crystal & case & theory & remark & C–H bond length [Å] & C–N bond length [Å] & carbon–carbon bond length [Å] & vertical distance above the highest heavy atom of the adsorbate-free surface [Å] \\
\hline
amorphous SiO$_{2}$ with 4.1 F atoms/nm² & C atom (bonded to H, N and C; one of 2 alike) of intact adsorbed pyridine, adsorbed at a surface density of 0.69 × 10¹⁴ per cm² & r²SCAN+rVV10 & one small patch, and a learned potential made the glass; the surface is metastable, as it has a lower form & 1.08 & 1.34 & 1.38 & 0.2 \\